Simulation summary

We ran PBEsol ΔSCF on r²SCAN+rVV10 geometries on a surface W atom (bonded to 10 W, and to O of the adsorbate; 0.1 Å above the adsorbate-free surface's top heavy atom; one of 3 alike) beside intact adsorbed CF3COOH on pristine tungsten (110) substrate (surface coverage 0.88 nm⁻²) (remark: its lab check passed, but had no case like this) and found that its W 4f7/2 core-level binding energy relative to E<sub>F</sub> (calibrated against one experimental peak) is 31.41 eV and its E<sub>B</sub>(W 4f7/2) − E<sub>B</sub>(substrate W 4f7/2) is 0.02 eV.